First-principles data

DFT (PBEsol) gives N5Ti2VZr2 (R3m) an electronic density of states near the Fermi level (within about 0.2 eV) of 0.471 states/eV per atom.
PBE+D3(BJ) gives Ga4SSeTe2 (P3m1) a lowest ω_opt(Γ) (< 0 if imaginary) of 20.07 cm-1.
DFT (r2SCAN) gives Ag2AlGaTe4 (I-4) a ΔHf of -0.39 eV/atom.
PBE+D3(BJ) gives HfSSe (P3m1) (+4.5% shear deformation between [0001] and [1-100]) an E_strained − E_unstrained of 1.673 meV/atom and a shear stress τ of 0.485 GPa.
MS2 gives Al3C5Zr3 (P63/mmc) a cell volume per atom of 12.1 A^3/atom.
DFT (PBEsol) gives monoclinic CoGe (C2/m) a cell volume per atom of 12.8 A^3/atom.
DFT (LDA) predicts that silicon(IV) selenide (I-42d) has a lowest ω_opt(Γ) (< 0 if imaginary) of 66.89 cm-1.
DFT (LDA) predicts that Al2GaP3 (P3m1) (-2.4% biaxial strain in (0001), no Poisson relaxation) (remark: without LO-TO splitting) has a highest optical phonon frequency at Γ of 470 cm-1.
DFT (PBE) predicts that CuO6ScSi2 (C2/c) has a ΔHf of -2.47 eV/atom.
HSE06@PBE predicts that MgZnSi2N4 (P21) (-4.5% uniaxial strain along [001]) has a calculated bandgap of 5.18 eV.
rSCAN predicts that rock-salt CsF (Fm-3m) has a calculated minimum vertical band gap of 6.221 eV.
DFT (PBE) gives AlAs3GaIn (P3m1) a cell volume per atom of 25.6 A^3/atom.